We ran r2SCAN molecular dynamics on one impact of a neutral 6.8 eV Xe atom on pristine Pt(111) (impact at 45° to the surface normal on a slab at 0 K, incoming line at perpendicular distances of 1.08 and 1.87 Å from two uppermost Pt atoms) (remark: not checked against measurements; one trajectory, not a mean) and found that its outgoing kinetic energy of the scattered xenon projectile is 3.87 eV, its retained energy fraction of reflected Xe is 56.9 %, its angle of emergence of the backscattered Xe from the normal is 53 deg and its Xe scattering angle on reflection (0 = undeflected) is 83 deg.